Simulation summary

rev-vdW-DF2 gives the surface reaction Rh(CH2CHCH2)(CO)2(ads) → Rh(CO)2(ads) + CH2CHCH2(ads) on NH-covered Rh(211) (7.5 NH per nm²) (1.07 nm² cell) (remark: this method missed its lab check on clean surfaces' barriers; the layer rearranges into a higher form than its reference, and a lower one may exist; the clean surface's value is doubtful) an ETS(covered) − ETS(clean), both relative to the gas phase of 2.50 eV.
harmonic transition-state theory on RPBE//rev-vdW-DF2 predicts that the reaction Al(EtCp)(CH3)2* → Al(CH3)2* + (EtCp)* on Al-terminated NiAl(100) (remark: no saddle, as the path falls straight to the products) has a log10(k_rev/s⁻¹) at 300 °C, per site at unit coverages of 4.0 and a log10 of the reactive uptake coefficient per gas-surface collision at T = 300 °C of 0.0.
RPBE//rev-vdW-DF2 gives Si3H8* → SiH3SiH2SiH2* + H* on a RuSi(110) slab (CsCl type, Ru/Si-terminated) with a preadsorbed Cl coverage of 7.2 nm⁻² (0.97 nm² cell) (remark: not checked against measurements; the surface itself rearranges; the layer rearranges into a higher form than its reference, and a lower one may exist; it may split as it lands) a surface reaction energy ΔE, each adsorbate in its own cell of 1.34 eV.
binary-encounter-Bethe (BEB) theory on Hartree-Fock orbitals with an ωB97M-V threshold gives gaseous Se(NEt2)(OH) (name: (diethylamido)(hydroxo)selenium) (remark: not checked against measurements) a total electron impact ionisation cross-section at 70 eV of 18.1 Å², a total electron impact ionisation cross-section at 100 eV of 17.7 Å², a total electron impact ionisation cross-section at 200 eV of 14.1 Å², a total electron impact ionisation cross-section at 500 eV of 8.32 Å² and a total electron impact ionisation cross-section at 1000 eV of 5.04 Å².
r²SCAN+rVV10 gives a surface Y atom (bonded to 5 O, and to 2 O of the adsorbate; 1.1 Å below the adsorbate-free surface's top heavy atom) beside reacted hexafluoroacetylacetone (enol) (split into C5HF6O2 (on Y) and H (on O)) on pristine bixbyite-type Y2O3(111) (coverage 0.52 per nm²) (remark: other products may be lower) a shortest Y-O bond distance of 2.22 Å, a longest Y–O bond of 2.34 Å, a min. Y-O bond length (O in adsorbate) of 2.46 Å and a longest Y–O(ads) bond length of 2.55 Å.
r²SCAN on HSE06 geometries gives substitutional F on the O site paired with substitutional Sc on the Zr site (F_O–Sc_Zr) in baddeleyite (zirconium(IV) oxide) (charge +1, spin 1/2, on the O site with 3 Zr at a mean 2.09 Å, about C1 symmetry, nucleus: F with 2 Zr at 2.18 to 2.29 Å and 1 Sc at 2.19 Å, part of the defect, 2.79 Å from the atom with the most spin) (remark: in a test radical the isotropic part was over 25% off the all-electron value) a ¹⁹F isotropic hfc constant of 12.8 MHz and an anisotropic ¹⁹F hyperfine constant b (A∥ = a + 2b) of 15.6 MHz.
rev-vdW-DF2 predicts that the reaction H2* + F* → HF* + H* on Ru(0001) precovered with 11.8 F per nm² (1.02 nm² cell) (remark: this method missed its lab check on clean surfaces' barriers; it binds differently on the clean surface) has an ETS(covered) − ETS(clean), both relative to the gas phase of 1.60 eV.
transition-state theory with Eckart tunneling on CCSD(T)//ωB97X-D3(BJ) predicts that the gas-phase proton-transfer reaction Hf(CH3O)3(OH) + H2O → Hf(CH3O)2(OH)2 + CH3OH (remark: the same calculation in ωB97M-V missed its lab check on rates; overstated, as the saddle lies below the reactants; its basis overbinds saddles with such heavy atoms, so the barrier is probably too low) has a log10 of the high-pressure-limit rate constant (cm³ molecule⁻¹ s⁻¹) at 100 °C of -12.8, a log10 of the high-pressure-limit rate constant (cm³ molecule⁻¹ s⁻¹) at 200 °C of -13.0, a log10 of the high-pressure-limit rate constant (cm³ molecule⁻¹ s⁻¹) at 300 °C of -13.0 and a log10 of the high-pressure-limit rate constant (cm³ molecule⁻¹ s⁻¹) at 400 °C of -13.0.
ωB97X-D3(BJ) gives the gas-phase protolysis MgCp2 + N2H4 → Mg(NH2NH)Cp + CpH a ΔS‡(298 K, 1 bar) relative to separated reactants on the singlet surface of -149.9 J/(mol K) and a ZPE(TS) − ΣZPE(isolated reactants) for the singlet path of -10.1 kJ mol⁻¹.
r²SCAN on r²SCAN+rVV10 geometries gives an O atom (bonded to Ru; one of 3 alike) of intact adsorbed RuO4 on amine-functionalized monoclinic HfO2(001) bearing 3.8 bridging NH2 and 3.8 bridging OH groups per square nanometer (coverage 0.95 per nm²) (remark: the surface is metastable, as it has a lower form; less sure, as electrons probably drifted into a level that the hole pulls down) an O Bader charge (core-hole state, incl. hole charge) of -0.44 e and a Bader electrons gained by the adsorbate upon core-hole creation (overestimates the charge transfer) of 0.65.
r²SCAN+rVV10 on rev-vdW-DF2 geometries gives an ordered monolayer of the silanetriol C12H25F3O3Si (O-H* + R-Si(OH)3 → O-Si(OH)2R* + H2O, R = 12,12,12-trifluorododecyl) on 4H-SiC(0001) with one OH on every top-layer Si atom (4.07 molecules per nm², 1 per cell) (remark: this kind of calculation missed its lab check; on the hexagonally stacked one of this polytype's two terraces; such changes were mostly too negative; the silanes aren't cross-linked; the uncoated slab has two close forms, which differ in work function) a ΔWF upon coating (vacuum-level offset, band bending not included) of 2.47 eV.
r²SCAN ΔSCF on r²SCAN+rVV10 geometries gives a C atom (bonded to 3 H and C; C-C 1.48 Å) of intact adsorbed acetylacetone (enol) on (0001) surface of AlN with three fluorine atoms for every four outermost aluminum atoms (coverage 1.00 per nm²) (remark: its lab check passed, but had no case like this; the slab has an unscreened polarization field; the slab's own field lowers the top's lines by roughly 0.55 eV against the substrate's; a bond of the surface opens) a C 1s binding energy (referenced to the vacuum level of the adsorbate-free surface, calibrated to one measured line) of 291.27 eV.